DFT results

- Na3CrO4, (100) slab, approximately 10 Å thick, indexed in the unit cell of the ordered structure: HSE (remark: doubtful) calculated band gap 0.33 eV
- NiIn2 [No. 70], (010) surface plane, t_film = 11.7 Å: HSE calculated band gap 0.00 eV
- BaScAuS3 [No. 11], (010) surface plane, t_film = 9.8 Å: DFT-LDA calculated band gap 0.95 eV
- Ti2TaIr [No. 123], (110) surface plane, t_film = 4.4 Å: WC calculated band gap 0.00 eV